| formula | space group | system | theory | remark | result |
|---|---|---|---|---|---|
| amorphous Ga-Zn oxide (Ga:Zn = 1:1) | - | Ga atom (bonded to 4 O; 3.15 Å from the defect) at interstitial H (charge +1; as a hydroxyl; nearest metals Ga at 2.4 Å, Ga at 2.4 Å, Ga at 2.9 Å, Ga at 3.1 Å and Ga at 3.7 Å) | HSE06 on r2SCAN geometries | such values missed their lab check; a learned potential made the glass | ⁷¹Ga QCC (C_Q) -14.1 MHz |
| normal Zn-O bond near the interface of a-HfO$_2$ on a-InGaZn$_4$O$_7$ | - | 1.9 Å into the amorphous InGaZn4O7 from interface 2, total charge 0, reaction: Zn-O + H2O → Zn-OH + H-O | RPBE + transition-state theory with a kT/h prefactor | one path at one site in one model; not checked against measurements | log10(k$_f$/s⁻¹) with zero-point energy correction at 125 °C 2.0; log10(k$_f$/s⁻¹) with zero-point energy correction at 400 °C 6.7; zero-point-corrected log10 of the reverse reaction rate in s⁻¹ at 125 °C 8.9; zero-point-corrected log10 of the reverse reaction rate in s⁻¹ at 400 °C 10.8 |
| thermal ALD recipe for Mo$_3$Si on silicon-terminated Mo$_3$Si(110) with Mo(N(CH$_3$)$_2$)4 dosed before SiH$_4$ | - | doses: 10 Pa for 2 s then 100 Pa for 10 s, with 5 s purges | a mean-field microkinetic model on r2SCAN+rVV10//rev-vdW-DF2 (worse than guessing on published processes) | this model missed its lab check; growth from the precursor alone may be false; the model has no sink for the precursor's carbon, so any that stays limits growth; saturation is unsure, as dense layers rebuild the surface; no growth of Mo3Si, with solid SiC favoured; that may be false, as this functional puts deposition too far uphill; the precursor alone deposits more if its residues can form a compound; not yet steady | net Mo growth per cycle at 200 °C 0.061 atoms/nm²; net Si growth per cycle at 200 °C 0.12 atoms/nm² |
| H2 adsorbed on Mo(110) precovered with 1.1 C6H6 per nm² | - | 1.75 nm² cell | RPBE//rev-vdW-DF2 | the same calculation in rev-vdW-DF2 missed its lab check on clean surfaces | adsorption energy (negative values indicate binding) -0.19 eV |
| Br_Te point defect in suspended monolayer GaTe | - | - | rev-vdW-DF2 | - | q at E$_F$ = E$_{VBM}$ + E$_g$/2 1 e |
| amorphous 3:2:1 indium-gallium-zinc oxide | - | O atom (bonded to 2 In and 1 Ga; 3.32 Å from the defect) at an O vacancy (charge +2; the missing O was bonded to 3 In and 1 Ga; nearest metals In at 2.1 Å, In at 2.5 Å, In at 2.5 Å, Ga at 2.8 Å and Ga at 3.7 Å) | r²SCAN | such values missed their lab check; a learned potential made the glass | C_Q(¹⁷O) 5.44 MHz; quadrupolar asymmetry parameter η$_Q$ 0.62 |
| SiHCl(ads) → SiCl(ads) + H(ads) on CoSi$_2$(110) with mixed Co/Si termination | - | - | harmonic transition-state theory on r2SCAN+rVV10//rev-vdW-DF2 | the same calculation in rev-vdW-DF2 missed its lab check on barriers | log10 of the rate constant of the forward reaction in s⁻¹ at 200 °C 13.0; log10 of the rate constant of the forward reaction in s⁻¹ at 300 °C 13.1; log10 of the rate constant of the forward reaction in s⁻¹ at 400 °C 13.1; log10 of the reverse rate constant in s⁻¹ at 300 °C, per site at unit coverages 7.1 |
| splitting of CH$_3$* into CH$_2$* and H* on the (111) face of rhodium already carrying 6.0 CH$_3$ per square nanometer | - | 1.01 nm² cell | optB88-vdW//rev-vdW-DF2 | not checked against measurements; the search may have missed a lower arrangement of the layer | ΔE$_{rxn}$ (species adsorbed separately) -0.26 eV |
| gas-phase dissociation TaCl2(OMe)⁺ → TaCl2 + OCH3⁺ (rearranged) | - | - | ωB97M-V//ωB97X-D3(BJ) | not checked against measurements; a ground state's spin is unsure | energy of dissociation at 0 K 5.33 eV |
| Mn in place of one Cu atom 4.1 Å below the Cu(111) surface | - | - | RPBE on rescaled rev-vdW-DF2 geometries | the same calculation in rev-vdW-DF2 missed its lab check on pure metals | substitutional formation energy referenced to a free Mn atom and solid Cu -2.96 eV |
| substrate-free TiO$_2$ film (tetragonal rutile, P42/mnm) with (100) orientation and 6 layers of cations | - | 2×2 cell, with 3 × (O replaced by NH) on each face per 54 Å² cell | r2SCAN+rVV10 | not checked against measurements; sensitive to the arrangement of H; the k-mesh can miss a band edge | IE (higher-E$_{vac}$ face) 6.15 eV; ionisation energy I measured to the lower of the slab's two vacuum levels 6.12 eV; electron affinity χ on the side with the higher vacuum level 3.97 eV; EA (lower-vacuum-level face) 3.93 eV; calculated band gap (counting any surface states) 2.2 eV |
| polar Pca2₁ phase of ZrO$_2$ with 3.12 cat.% C | - | stress-free, one quasi-random Zr31CO64 cell, single domain, axis 1 the long one and 3 along the polarization as counted from fluorite | r2SCAN+rVV10 | not checked against measurements | d33 -1.7 pm/V; d31 -2.4 pm/V; d32 -3.0 pm/V; d15 -2.8 pm/V; d24 7.6 pm/V; thin-film piezoelectric coefficient d33,f along c, substrate-clamped -3.43 pm/V |
| one Ni atom on free-standing monolayer 1T-PtSe2 with one Pt vacancy | - | - | HSE06+rVV10 on r2SCAN+rVV10 geometries | not checked against measurements; a trap on the path costs more to leave; from below, a trap on the path costs more to leave | top-to-bottom penetration barrier (E$_b$) from the as-landed adsorbed state 0.75 eV; permeation barrier through the sheet from the lower side, relative to the adsorption site where the atom lands 1.01 eV |
| Ce-substituted ZrO$_2$ with the tetragonal P42/nmc structure and an Ce cation fraction of 6.25% | - | clamped to the polar phase's (111) plane at 0% biaxial strain, in its own lowest orientation, one quasi-random Zr30Ce2O64 cell | r2SCAN+rVV10 | not checked against measurements | direction-averaged optical permittivity 5.23 |
| hydroxylated wurtzite ZnO(0001) surface with 5.6 OH per nm² in bridge sites | - | C atom (in C2H6Al; bonded to 3 H and Al; C-Al 1.96 Å) of reacted AlMe2Cl (split into C2H6Al (on O) and Cl (on Zn)), coverage 0.92 per nm² | r2SCAN ΔSCF on r2SCAN+rVV10 geometries | its lab check passed, but had no case like this; the slab has an unscreened polarization field; the slab's own field lowers the top's lines by roughly 0.2 eV against the substrate's; other products may be lower | C 1s XPS peak position on a binding-energy scale zeroed at the adsorbate-free surface's vacuum level and calibrated with one measured line 286.30 eV |
| a-In-Ga-O (cation ratio In:Ga = 1:2) | - | Ga atom (bonded to 5 O; 2.96 Å from the defect) at interstitial H (charge +1; as a hydroxyl; nearest metals Ga at 2.4 Å, Ga at 2.4 Å, Ga at 2.7 Å, Ga at 2.8 Å and Ga at 3.0 Å) | r²SCAN | such values missed their lab check; a learned potential made the glass; includes a lasting rearrangement of the glass | ⁷¹Ga QCC (C_Q) 21.7 MHz; quadrupolar asymmetry parameter η$_Q$ 0.53 |
| ordered Ge$_{0.25}$Si$_{0.75}$ | P-4m2, no. 115 | Cr at an interstitial site ($\mathrm{Cr_{i}}$), an ordered alloy | HSE06 | a lower state may be missing; this method missed its lab check | most positive stable charge state 1 e; lowest stable charge state 0.00 e |
| methylated amorphous SiO$_2$ with 2.8 Si-CH$_3$/nm² and 1.4 OH/nm² (model of SiOCH) | - | tricarbonyl(trimethylenemethane)ruthenium adsorbed on a full inhibitor layer of butylphosphonic acid (bound by BuPO3H2 + OH* → PC4H10O3* + H2O; 0.7 per nm²), 1.45 nm² cell, gas at 10 Pa | transition-state theory on r2SCAN+rVV10 | not checked against measurements; one patch of a glass that a learned potential made; the slab may have a lower form; with estimated vibrations | log10 of the fractional coverage of physisorbed or chemisorbed intact molecules in equilibrium with the gas at 250 °C, not counting reactions -8.7 |
| Ni(tmeda)Cl2 adsorbed on Al/Ni-terminated NiAl(110) precovered with 6.1 Cl per nm² | - | 1.64 nm² cell, tmeda: tetramethylethylenediamine | r2SCAN+rVV10//rev-vdW-DF2 | the same calculation in rev-vdW-DF2 missed its lab check on clean surfaces; the search may have missed a lower arrangement of the layer; may be bound too weakly, as this method favours another spin | adsorption energy (negative values indicate binding) -1.47 eV; adsorption energy difference from the bare surface (positive if weaker) -0.03 eV |
| monoclinic HfO2 | P21/c | Pd on Hf's site, charge -2, atom: O with 3 Hf at 2.03 to 2.15 Å, 3.1 Å from the defect | PBEsol ΔSCF on r2SCAN geometries | such values missed their lab check | ΔE$_B$(O 1s) relative to the same site in the perfect lattice -1.17 eV; O 1s core-level shift with respect to the site-averaged pristine bulk value -0.94 eV |
| Si-substituted HfO$_2$ with the tetragonal P42/nmc structure and an Si cation fraction of 6.25% | - | clamped to the polar phase's (001) plane at -2% biaxial strain, in its own lowest orientation, one quasi-random Hf30Si2O64 cell | r²SCAN | not checked against measurements; the tetragonal cell is distorted, and is tetragonal only on average | min(a$_{pc}$, b$_{pc}$, c$_{pc}$) 4.897 Å; intermediate pseudocubic lattice parameter 5.192 Å; largest pseudocubic lattice parameter 5.256 Å |
| M-phase (P21/c) Hf$_{0.5}$Zr$_{0.5}$O$_2$ (-101) film with 6 layers of metal ions and vacuum on both sides | - | Hf and Zr in alternate planes, bare | one-shot HSE06 on r2SCAN+rVV10 orbitals and geometries | not checked against measurements; the k-mesh can miss a band edge | E$_{vac}$ − E$_{VBM}$ averaged over both surfaces 7.54 eV; electron affinity E$_{vac}$ − E$_C$ (avg. of both sides) 1.72 eV; calculated band gap (counting any surface states) 5.8 eV |
| a-Ga-Zn-O (cation ratio Ga:Zn = 5:1) | - | O atom (of a hydroxyl; neighbours Zn at 1.95 Å (which has 5 O), Ga at 1.96 Å (5 O); H at 0.969 Å; 0.97 Å from the defect) at interstitial H (charge -1; as a hydroxyl; nearest metals Zn at 2.4 Å, Ga at 2.4 Å, Ga at 2.9 Å, Ga at 3.1 Å and Ga at 3.6 Å) | HSE06 ΔSCF on r2SCAN geometries | a learned potential made the glass; metals trap two of the electrons, and in HSE06 such forms are almost never as stable as charge +1; includes a lasting rearrangement of the glass; without the cell's charged background, about 0.2 eV higher per unit of positive charge | O 1s chemical shift in binding energy, referenced to the average of all O sites in the defect-free film 0.33 eV |
| a-In-Zn-O (cation ratio In:Zn = 1:1) | - | O atom (of a hydroxyl; neighbours Zn at 2.06 Å (which has 4 O), In at 2.28 Å (6 O), In at 2.29 Å (6 O); H at 0.972 Å; 0.97 Å from the defect) at interstitial H (charge +1; as a hydroxyl; nearest metals Zn at 2.5 Å, In at 2.6 Å, In at 2.6 Å, Zn at 2.6 Å and Zn at 2.9 Å) | r2SCAN ΔSCF | a learned potential made the glass; includes a lasting rearrangement of the glass; without the cell's charged background, about 0.2 eV higher per unit of positive charge | O 1s chemical shift in binding energy, referenced to the average of all O sites in the defect-free film 1.71 eV |